Computed values

| compound | system | method | remark | ionization potential [eV] |
|---|---|---|---|---|
| ScSbSe3 | 2D form | r2SCAN | doubtful | 5.24 |
| MoSe2 | sheet | r2SCAN+rVV10 | - | 5.58 |
| Pb5SnO6 | sheet | PBE | doubtful | 4.14 |
| ordered W0.5Mo0.5S2 | 2D form, uniaxial strain of +1.5% in the sheet plane, transverse to the shortest primitive vector | revPBE+SOC | - | 5.64 |
| CdI2 | 2D form | r2SCAN | - | 6.70 |
| Sn2HfS5Se | 2D form | WC | doubtful | 6.09 |
| InGaNb2S4Se4 | sheet, on the lattice of ScInNb2S4Se4 | r2SCAN | doubtful | 5.74 |
| InBi2SbTe6 | 2D form | PBEsol | doubtful | 5.30 |